the carbon interstitial (C_i) in the vicinity of the SiO2–4H-SiC(11-20) interface (6.3 Å into the 4H-SiC from interface 2, bonded to 1 C + 2 Si at charge +2, bonded to 1 C + 3 Si at charge -2) was studied in DFT-HSE06 (remark: one site in one model; this method missed its lab check; includes rebonding), where its vertical transition level for charge +1 to 0 above the VBM of 4H-SiC equals 2.15 eV, its E_relax after vertical transition (+1 → 0) equals 0.55 eV, its vertical transition level for charge 0 to +1 above the VBM of 4H-SiC equals 1.03 eV, its E_relax after vertical transition (0 → +1) equals 0.57 eV and its mass-weighted distortion ΔQ (+1/0) equals 10.0 amu^½ Å.